Simulation summary

Crystal  Space group  Case  Functional  Remark  Result
bare buckled-dimer Si(100)-p(2×2) + F (6.8 nm⁻²)  -  recoil ejection of SiF from the surface, kick along the outward normal to the group SiF as a whole, which has 3 Si-Si bonds to the surface and whose Si lies 1.51 Å below the highest atom, 1.18 nm² cell at 0 K, one trajectory after a recoil of 8.498 eV  r2SCAN molecular dynamics  -  maximum attractive force on the departing SiF 4.68 eV/Å; Δz of SiF at F_max 1.19 Å; SiF desorption angle, measured from the normal as it comes clear 26 °; in-plane translational energy of SiF on leaving the surface 0.18 eV; rotational and vibrational kinetic energy of SiF on leaving the surface 0.13 eV; E_kin of the slab at the instant the ejected SiF clears the surface 0.81 eV
ZrSi2  Cmcm  slip by [10-1] on (010), between atomic planes 1.54 Å apart, axes c < a < b  PBEsol on r2SCAN geometries  not checked against measurements  unstable SFE with out-of-plane relaxation only 1715 mJ/m²
shorted thin-film capacitor of wurtzite-structured Al0.67Sc0.33N(0001) with Ru-terminated RuAl(001) as top and bottom electrodes  -  8 cation planes thick, ordered alloy with zigzag chains of the rarer cation, CsCl-type RuAl strained to fit the film, abrupt single-domain model, at the interface that the polarization points toward  r2SCAN+rVV10  not checked against measurements; the electrode is strained by up to 5.5%  number of contacts per unit area between film N and electrode Ru atoms 10.9 per nm²; closest N(film)···Ru(electrode) contact 2.34 Å; average N(film)–Ru(electrode) contact distance 2.43 Å; number of contacts per unit area between film Al and electrode Ru atoms 24.1 per nm²; closest Al(film)···Ru(electrode) contact 2.43 Å; average Al(film)–Ru(electrode) contact distance 2.67 Å
cubic diamond (C)  -  diffusion of interstitial B, path: the lowest for long-range travel, charge -1  HSE06  the same calculation in r2SCAN missed its lab check  lowest principal component of the activation elastic dipole tensor, transition state minus the orientation average of the ground state (positive if the crystal expands) -29.9 eV; middle principal value of the elastic dipole difference between the transition state and the orientational average of the ground state, positive for expansion 4.4 eV; ΔP_max, largest principal elastic dipole of the transition state after subtracting the orientation-averaged ground-state dipole (positive for dilatation of the crystal) 18.9 eV
hexagonal GaN  -  As-F pair (As(N)–F(i)), charge -1, atom: F with 3 Ga at 1.87 to 2.00 Å and 4 N at 2.27 to 2.40 Å, part of the defect  PBEsol ΔSCF on r2SCAN geometries  such values missed their lab check, which had only other elements  F 1s core-level shift with respect to F_N in the +2 charge state -2.96 eV
low-density amorphous InGaZnO4 (4.75 g/cm³)  -  O atom (bonded to 1 Ga and 2 Zn; 3.69 Å from the defect) at an O vacancy holding two H (charge +2; as one H on metal and a hydroxyl; the missing O was bonded to 1 In, 1 Ga and 1 Zn; nearest metals Ga at 1.8 Å, In at 2.1 Å, Zn at 2.6 Å, Ga at 3.1 Å and Zn at 3.8 Å)  HSE06 on r2SCAN geometries  such values missed their lab check; a learned potential made the glass  nuclear quadrupole coupling constant C_Q of ¹⁷O 4.71 MHz
clean GaAs(110) slab  -  surface As atom (bonded to 3 Ga; level with the surface's top heavy atom; one of 6 alike)  HSE06 ΔSCF on r2SCAN+rVV10 geometries  -  arsenic 3d5/2 core-electron binding energy shift (ΔCEBE) from the same level in the substrate -0.21 eV
amorphous In-Ga-Zn-O (In:Ga:Zn = 3:1:1)  -  In atom (bonded to 5 O; 3.89 Å from the defect) at interstitial H (charge +1; as a hydroxyl; nearest metals In at 2.6 Å, In at 2.7 Å, Zn at 2.9 Å, In at 2.9 Å and In at 3.1 Å)  LAK on r2SCAN geometries  such values missed their lab check, which had only other elements; a learned potential made the glass  quadrupole coupling constant C_Q of ¹¹⁵In -198 MHz